First-principles data

Li3NbTe2S2 (Cmm2) by PBE+D2 => formation energy referenced to the P-43m phases of Li3NbS4 and Li3NbTe4 -4.667 meV/atom